[LDA] Ca9Sn3O2 [No. 164], Sr on the Ca site (SrCa) (14-fold site), 1 out of 18: calculated HOMO-LUMO gap = 0.052 eV
[vdW-DF-C09] La2GeI2 [No. 12]: calculated bandgap = 0.22 eV